DFT (PBEsol) predicts that wurtzite BeO doped with 33.3% Zn on the cation sites (stress-free, one quasi-random Be32Zn16O48 cell) (remark: not checked against measurements) has a lattice parameter a of 2.871 Å and a c lattice parameter of 4.659 Å.
r2SCAN meta-GGA gives intermetallic Lu2Ni2In (space group No. 65) (axes c < a < b) a lattice parameter a of 3.820 Å, a cell parameter along the b axis of 13.964 Å and a unit-cell parameter c of 3.570 Å.